* intermetallic MoIr₅Pt₃ in Imm2, (130) face: r2SCAN meta-GGA WF 5.40 eV
* A15 V₃Sb, (211) face: DFT (PBEsol) WF 4.09 eV
* AlB2-type vanadium diboride in P6/mmm, (112̄2) face: r2SCAN meta-GGA WF 4.69 eV; vs observed: VB2 (P6/mmm): work function 4.03 eV (298 K)
* Ti₈Si₃N₁₀ in R3m, (0001) face: r2SCAN meta-GGA WF 5.14 eV
* AuCd-type MoPt, (011) face: r2SCAN meta-GGA WF 4.80 eV
* LiSiB6 in R-3m, (11-23) surface: r2SCAN meta-GGA WF 3.95 eV
* Hf₃GeSi₅ in Cmcm, (010) face: r2SCAN meta-GGA WF 4.24 eV
* HfFeSn in F-43m, (100) surface: r2SCAN meta-GGA WF 3.52 eV